First-principles data

(101) face of alpha-cristobalite SiO2 with 2.4 O-bound trimethylsilyl groups and 2.4 OH groups per square nanometre, surface O atom (bonded to H and Si, and to B of the adsorbate; 3.3 Å below the adsorbate-free surface's top heavy atom) beside intact adsorbed BCl3, adsorption density 0.61 nm⁻² / r2SCAN on r2SCAN+rVV10 geometries (remark: one of several forms of this termination; at best metastable, as a reacted form is lower) / Bader charge of O (ground state): -1.51 e / Bader charge of O (with the core hole, counting its charge): -0.94 e